m-HfO2, S-Nb pair (S_{O}–Nb_{Hf}), charge -1, spin 1, on the O site with 3 Hf at a mean 2.08 Å, about C1 symmetry, nucleus: S with 1 Nb at 2.34 Å, 3 Hf at 2.37 to 3.06 Å and 1 O at 2.69 Å, part of the defect, 2.34 Å from the atom with the most spin by DD-PBE0 on HSE06 geometries (remark: the isotropic part lacks core polarization) → ³³S Fermi contact hyperfine coupling -5.53 MHz, b(³³S) [A∥ = a + 2b] -0.76 MHz